Formula  Case  Functional  Remark  Result
tetragonal-phase ZrO2 with space group P42/nmc  polar-phase (011) in-plane lattice, ε_∥ = +3%, this phase in its lowest-energy epitaxial orientation  DFT-LDA  not checked against measurements; the tetragonal cell is distorted, and is tetragonal only on average  shortest pseudocubic lattice parameter 5.028 Å; middle pseudocubic lattice parameter 5.029 Å; largest of the three pseudocubic cell lengths 5.370 Å
B-decorated (10-11)[1-210] symmetric tilt grain boundary in hcp Ru  boundary loaded with 1.52 solute atoms per nm²  r2SCAN meta-GGA  this method missed its lab check  energy change on moving the solute from its most stable bulk Ru site to the most stable segregation site (negative if bound) -0.52 eV